Computed values

rVV10 gives CoNi3Se2S2 (Cmm2) (1:1 superlattice) a N(E) within ~0.4 eV of E_F of 0.882 states/eV per atom, an electron spin polarization in an energy window around E_F of 10.17 %, a largest atomic spin magnetic moment of 1.085 Bohr magnetons, a MAE (positive for easy axis) of 0.003 meV atom⁻¹, a MCA energy density (+ easy axis, − easy plane) of 0.026 MJ/m³ and an orbital contribution to the magnetic moment of the most magnetic element of 0.046 Bohr magnetons.
r2SCAN predicts that TaRuCoPt (Pmmm) has a N(E) within ~0.4 eV of E_F of 0.658 states/eV per atom.
HSE06 predicts that BaCuSi2 (Cmcm) has a N(E) within ~0.4 eV of E_F of 0.342 states/eV per atom.
LAK gives Mg2TiVIr2Zn2 (P-4m2) (1:1 superlattice) a N(E) within ~0.4 eV of E_F of 0.541 states/eV per atom.
HSE12s gives In4TeS (Amm2) a N(E) within ~0.4 eV of E_F of 0.281 states/eV per atom.
PBEsol gives HfZr6In (P-6m2) a N(E) within ~0.4 eV of E_F of 0.995 states/eV per atom.
BLYP predicts that Zr4Co4NiPd (Pmmm) (1:1 superlattice) has a N(E) within ~0.4 eV of E_F of 1.045 states/eV per atom.
PBEsol gives Ta2WAl (P4/mmm) a N(E) within ~0.4 eV of E_F of 0.580 states/eV per atom, a shear modulus (VRH average) of 91.17 GPa, a Hill-averaged Young's modulus of 238.5 GPa, an elastic modulus C11 of 289.8 GPa, an elastic modulus C12 of 179.6 GPa and an elastic modulus C13 of 153.5 GPa.